First-principles data

## O interstitial near the interface of SiO₂ on the (0001) and (000-1) faces of 4H-SiC, model 3, 0.7 Å into the amorphous SiO2 from interface 1, the Si face, (0001), of 4H-SiC against SiO2, bonded to 1 C + 1 Si at charge +2, bonded to 2 Si at charge -2, Fermi level at the VBM of 4H-SiC, against O2 molecules
r2SCAN results
remark: one site in one model; a charge may be bound only by the small cell; not checked against measurements
E_f (q = -1): -0.61 eV